Crystal & Space group & Case & Method & Remark & Result \\
\hline
Tl$_{2}$ScLiF$_{6}$ & Fm-3m & - & hybrid DFT (HSE06) & - & unit-cell parameter a 8.440 Å \\
ordered TiTa$_{0.5}$Nb$_{1.5}$ (010) surface & P-1 & 5.3 Å thin film & SOGGA & - & DOS within ~0.2 eV of E$_{F}$ 1.803 states/eV per atom \\
NbMoVS$_{6}$ & - & neutral S-site vacancy (v$_{S}$) (next to 1 Mo and 2 Nb) in a sheet, 27-atom supercell, elemental reference states & DFT (r2SCAN) & - & formation enthalpy 2.93 eV \\
Mg2ZrPt9 & P4/mmm & neutral Mg-on-Pt antisite (site 1 of 4), 24-atom cell, from the pure elements & r²SCAN+SOC & doubtful: it includes the strain energy of another functional's geometry & formation enthalpy 0.44 eV \\
BiRuPb$_{2}$O$_{6}$ (001) surface & P2$_{1}$/c & 8.3 Å thin film & DFT (PBEsol) & not the ground state & WF 4.17 eV \\
Ga$_{2}$IrRuLa (100) surface & I-4m2 & 6.5 Å thin film & vdW-DF-cx & - & DOS within ~0.2 eV of E$_{F}$ 0.701 states/eV per atom \\
Cd5Hg2Se7 & P1 & - & r²SCAN+D4 & - & calculated maximum gap around the Fermi energy 0.524 eV; calculated energy gap between occupied and unoccupied states 0.524 eV \\
GaNi$_{2}$P & P2$_{1}$/c & - & MACE-MPA-0 (machine-learned potential) & without LO-TO splitting & maximum zone-center phonon frequency (no LO-TO splitting) 367 cm-1 \\